First-principles data

Sc3Ni2Si4 (space group C2/m) | r²SCAN | avg. NN distance at the Ni site (3 neighbors) 2.270 Å